Y2Ag [I4/mmm] was studied in r²SCAN, where its max. atomic moment equals 0.22 μB, its μ_0M equals 0.00 T, its absolute DOS spin polarization at E_F equals 0.0 % and its ferromagnetic stabilization energy relative to the lowest competing magnetic order equals -5 meV per magnetic atom.